Simulation summary

DFT-r2SCAN predicts that monoclinic TiNi<sub>4</sub>Ge (C2/m, No. 12) has a shear modulus of 61.9 GPa, a Young modulus of 168 GPa, a Poisson coefficient of 0.36, a ρ of 8.44 g/cm³, a bulk modulus B of 202 GPa and a universal anisotropy factor A<sub>U</sub> of 2.5.
DFT-r2SCAN predicts that monoclinic CaY<sub>2</sub>PdO<sub>6</sub> (P2<sub>1</sub>/c, No. 14) has a shear modulus of 62.7 GPa, a Young modulus of 165 GPa, a Poisson coefficient of 0.31, a ρ of 5.56 g/cm³, a bulk modulus B of 143 GPa and a universal anisotropy factor A<sub>U</sub> of 0.59.
r2SCAN+rVV10 gives tetragonal MgHgSn<sub>2</sub>P<sub>4</sub> (I-4, No. 82) a shear modulus of 30.1 GPa, a Young modulus of 78.5 GPa, a Poisson coefficient of 0.30, a ρ of 4.88 g/cm³, a bulk modulus B of 66.5 GPa and a universal anisotropy factor A<sub>U</sub> of 0.79.
r2SCAN+rVV10 gives monoclinic La<sub>6</sub>SnAs<sub>2</sub>Se<sub>3</sub> (C2/m, No. 12) a shear modulus of 38.6 GPa, a Young modulus of 97.2 GPa, a Poisson coefficient of 0.26, a ρ of 6.20 g/cm³, a bulk modulus B of 67.5 GPa and a universal anisotropy factor A<sub>U</sub> of 1.4.
DFT-r2SCAN predicts that trigonal La<sub>2</sub>Au<sub>4</sub>ZnSn (P-3m1, No. 164) has a shear modulus of 19.2 GPa, a Young modulus of 53.5 GPa, a Poisson coefficient of 0.40, a ρ of 11.2 g/cm³, a bulk modulus B of 86.2 GPa and a universal anisotropy factor A<sub>U</sub> of 0.26.
r2SCAN+rVV10 predicts that triclinic C<sub>20</sub>H<sub>10</sub>La<sub>2</sub>O<sub>18</sub> (P-1, No. 2) has a shear modulus of 17.7 GPa, a Young modulus of 47.0 GPa, a Poisson coefficient of 0.33, a ρ of 2.52 g/cm³, a bulk modulus B of 39.0 GPa and a universal anisotropy factor A<sub>U</sub> of 6.2.
DFT-r2SCAN gives rhombohedral cesium hexafluoroaurate (R-3, No. 148) a shear modulus of 6.1 GPa, a Young modulus of 16.2 GPa, a Poisson coefficient of 0.32, a ρ of 5.18 g/cm³, a bulk modulus B of 15.1 GPa and a universal anisotropy factor A<sub>U</sub> of 4.0.
r2SCAN+U predicts that NaV(HPO4)2 (C2/c) has a shear modulus of 30.6 GPa, a Young modulus of 79.6 GPa, a Poisson coefficient of 0.30, a ρ of 2.80 g/cm³, a bulk modulus B of 49.2 GPa and a universal anisotropy factor A<sub>U</sub> of 5.1.
DFT-r2SCAN predicts that Sc3Ir4Zn (P4/mmm) has a shear modulus of 90.2 GPa, a Young modulus of 234 GPa, a Poisson coefficient of 0.29, a ρ of 12.8 g/cm³, a bulk modulus B of 190 GPa and a universal anisotropy factor A<sub>U</sub> of 0.06.
r2SCAN+U predicts that monoclinic Mg<sub>5</sub>NiO<sub>6</sub> (C2/m, No. 12) has a shear modulus of 131 GPa, a Young modulus of 314 GPa, a Poisson coefficient of 0.20, a ρ of 4.13 g/cm³, a bulk modulus B of 174 GPa and a universal anisotropy factor A<sub>U</sub> of 0.07.
r2SCAN+rVV10 predicts that triclinic C<sub>21</sub>H<sub>18</sub>O<sub>7</sub> (P1, No. 1) has a shear modulus of 5.5 GPa, a Young modulus of 14.5 GPa, a Poisson coefficient of 0.31, a ρ of 1.53 g/cm³, a bulk modulus B of 11.5 GPa and a universal anisotropy factor A<sub>U</sub> of 2.3.
r2SCAN+rVV10 predicts that TlSbP2S6 (P21) has a shear modulus of 10.9 GPa, a Young modulus of 27.9 GPa, a Poisson coefficient of 0.28, a ρ of 3.98 g/cm³, a bulk modulus B of 21.0 GPa and a universal anisotropy factor A<sub>U</sub> of 1.2.
r2SCAN+rVV10 predicts that orthorhombic ordered Hg<sub>0.5</sub>Cd<sub>0.5</sub>Se (Pmn2<sub>1</sub>, No. 31) has a shear modulus of 13.5 GPa, a Young modulus of 37.3 GPa, a Poisson coefficient of 0.38, a ρ of 6.81 g/cm³, a bulk modulus B of 53.6 GPa and a universal anisotropy factor A<sub>U</sub> of 1.5.
DFT-r2SCAN gives tetragonal TiMnIr<sub>2</sub> (P4/mmm, No. 123) a shear modulus of 110 GPa, a Young modulus of 286 GPa, a Poisson coefficient of 0.30, a ρ of 14.1 g/cm³, a bulk modulus B of 233 GPa and a universal anisotropy factor A<sub>U</sub> of 0.88.
DFT-r2SCAN gives orthorhombic CsIn<sub>3</sub>O<sub>5</sub> (Pnma, No. 62) a shear modulus of 34.6 GPa, a Young modulus of 91.8 GPa, a Poisson coefficient of 0.33, a ρ of 6.56 g/cm³, a bulk modulus B of 85.7 GPa and a universal anisotropy factor A<sub>U</sub> of 0.64.
DFT-r2SCAN gives BaLa2PtO5 (P4/mbm) a shear modulus of 50.3 GPa, a Young modulus of 133 GPa, a Poisson coefficient of 0.32, a ρ of 8.08 g/cm³, a bulk modulus B of 125 GPa and a universal anisotropy factor A<sub>U</sub> of 0.22.